Formula & Space group & Case & Theory & Remark & Result & experiment \\
\hline
the gas-phase dissociative electron attachment e⁻ + ZnH(iPr) → ZnH⁻ + iPr & - & - & B2GP-PLYP-D3(BJ)//ωB97X-D3(BJ) & not checked against measurements & 0 K thermochemical threshold energy 1.90 eV & - \\
aqueous oxidation of the Si-Si bond of SiH3-SiH3 (a cluster model of silicon) by H2O2 with NH3 & - & 3 extra waters included explicitly, relative to the preassociated etchant at 1 M, multistep oxidation path & ωB97M-V/C-PCM//B3LYP-D4 & this method missed its lab check & Gibbs free energy of association of the separated reactants into the reactant complex at 25 °C 37.2 kJ mol⁻¹; G(TS1) − G(separated reactants) for Si–O formation at 25 °C 61.9 kJ mol⁻¹; ΔG_IM relative to the sum of the isolated reactants (adduct intermediate, T = 25 °C) 58.5 kJ mol⁻¹; relative Gibbs energy of TS2 at 25 °C (forming Si–O, breaking Si–Si and O–O, separated reactants = 0) 87.3 kJ mol⁻¹; ΔG of the product complex vs. separated reactants (25 °C) -473.5 kJ mol⁻¹ & - \\
HCl attack on Ga(OH)2(H2O)–OIn(OH)2(H2O) with rupture of the Ga–O bond in aqueous solution (molecular model of indium, gallium, zinc or tin oxides such as IGZO or ITO) & - & route starting with metal binding of the new group, in 1 M pre-associated etchant with 3 extra explicit solvent waters & ωB97M-V/SMD//B3LYP-D4 & this method missed its lab check; rough, as its top isn't a saddle; the metal has fewer neighbors than in many solids, so may react far more easily than its film; the metal may hold too few waters; ωB97M-V's barriers on metals are below measured ones; forms with a further bridge, which can be much lower, were left out & Gibbs free energy barrier at 25 °C (largest rise from the reactants or any preceding minimum) 33.4 kJ mol⁻¹; lg(k/s⁻¹) per bond from Eyring theory at 25 °C and c(preassociated etchant) = 1 mol/L 6.9 & - \\
CHCHCHC adsorbed on the (100) facet of RuAl with Al as the terminating layer & - & - & optB88-vdW//rev-vdW-DF2 & the same calculation in rev-vdW-DF2 missed its lab check & formation energy with CH4(g) and H2(g) as reference states 5.33 eV & - \\
hydroxylated w-ZnO(0001) with a bridging OH coverage of 5.6 nm⁻² & - & Cl atom (bonded to Mo, and to Zn of the surface; Cl-Mo 2.69 Å, Cl-surface Zn 2.34 Å) of intact adsorbed MoO2Cl2, coverage 0.92 × 10¹⁴ cm⁻² & r2SCAN ΔSCF on r2SCAN+rVV10 geometries & its lab check passed, but had no case like this; the slab has an unscreened polarization field; partly dissociated, with a bond stretched by over 18%; the slab's own field lowers the top's lines by roughly 0.2 eV against the substrate's; a bond of the surface opens & Cl 2p3/2 BE (vs. E_vac of the adsorbate-free surface, one-point calibration to experiment) 201.93 eV & - \\
gas-phase reaction RhCl(CO)2 + H2 → RhH(CO)2 + HCl & - & - & ωB97M(2)//PBE0-D3(BJ) & not checked against measurements; the saddle lies below the separated products; a lower saddle may have been missed; oxidative addition wasn't searched & one-step activation enthalpy at 298 K relative to the separated reactants 24.8 kJ mol⁻¹ & - \\
amorphous Si3N4 surface with 4.3 NH2 nm⁻² and 4.3 NH nm⁻² & - & reaction Mo(CO)6 → MoC6O6(NH2)* (in which the surface's Si-N bond parts, with what it took from the surface in brackets), 1.16 nm² periodic slab model & rev-vdW-DF2//r2SCAN+rVV10 & not checked against measurements; its edge-sharing tetrahedra may be unusually reactive; one patch of a glass that a learned potential made; the slab has a lower form & energy of the adsorbed products relative to the separated reactants, with surface annealing -0.46 eV & - \\
amorphous 1:3:6 indium-gallium-zinc oxide & - & O atom (neighbours Zn at 1.92 Å (which has 3 O), Ga at 1.95 Å (3 O), Zn at 2.03 Å (4 O), In at 2.33 Å (6 O); 2.22 Å from the defect) at an O vacancy holding one H (charge -1; as H on metal; the missing O was bonded to 2 In, 1 Ga and 1 Zn; nearest metals In at 2.0 Å, Zn at 2.0 Å, Ga at 2.5 Å, In at 2.6 Å and Zn at 3.1 Å) & HSE06 ΔSCF on r2SCAN geometries & not checked against measurements; a learned potential made the glass; the structure isn't a minimum in HSE06; metals trap two of the electrons, and in HSE06 such forms are almost never as stable as charge +1; includes a lasting rearrangement of the glass; without the cell's charged background, about 0.2 eV higher per unit of positive charge & O 1s core-level binding energy shift relative to the O average in the defect-free film -0.39 eV & - \\
nickel disilicide & #225 & (111) facet, outer planes as cut: Si/Si/Ni/Si at depths of 0.0/1.6/2.4/3.1 Å & rev-vdW-DF2 & not checked against measurements & vacuum work function 5.20 eV & NiSi2 (Fm-3m): work function = 5.03 eV \\
a-SiO2 (4.1 OH/nm²) & - & reaction [C2H3O2]* + Ru(EtCp)2 → EtCp* + [C2H3O2]Ru(EtCp) (Ru(EtCp)2 = bis(ethylcyclopentadienyl)ruthenium) at a full inhibitor layer of acetic acid (bound by AcOH + OH* → C2H3O2* + H2O; 3.4 per nm²), less one molecule per cell,, in-plane cell area 1.45 nm², pressure of the gas 10 Pa & transition-state theory on HSE06-D3(BJ)//r2SCAN+rVV10 & not checked against measurements; from a constrained structure, not a true saddle; one patch of a glass that a learned potential made; the slab has a lower form; with estimated vibrations & common logarithm of the net per-site reaction rate in s⁻¹ at 150 °C, competition from other reactions ignored -34.4; common logarithm of the net per-site reaction rate in s⁻¹ at 250 °C, competition from other reactions ignored -28.5; common logarithm of the net per-site reaction rate in s⁻¹ at 350 °C, competition from other reactions ignored -24.4 & - \\
h-BN & P63/mmc & O on N's site, at the measured lattice, charge 0, spin 1/2, about Cs symmetry, nucleus: N with 3 B at 1.44 to 1.45 Å, 3.7 Å from the atom with the most spin & r2SCAN on HSE06 geometries & in a test radical the isotropic part was over 25% off the all-electron value & ¹⁴N Fermi contact hyperfine constant 0.65 MHz; axial part b of the ¹⁴N hyperfine interaction (A∥ = a_iso + 2b) 0.09 MHz & - \\
silicon (100)-(2×1) with a single hydrogen on each dimer atom & - & etch step (*Si)2(*SiH)SiH + F2(g) → (*Si)(*SiH)SiHF + *SiF (F2 breaking the Si-Si back bond), in-plane supercell area: 1.18 nm2 & r2SCAN+rVV10 & - & length of the new Si-F bond in the product (shorter of two) 1.60 Å; length of the new Si-F bond in the product (longer of two) 1.63 Å & - \\